Simulation summary

## Cl_O in a-InGaZnO4 (cooling rate 3 K/ps), on a threefold-coordinated O site with Ga neighbors at 1.89, 1.89 and 1.92 Å in the pristine host
r2SCAN results
remark: a learned potential made the glass; not checked against measurements; one site in one model; includes a lasting rearrangement of the glass
Fermi level, counted upwards from the conduction band minimum, at which the ion takes two electrons and parts into a neutral O vacancy and a distant ion (charge +1): 1.03 eV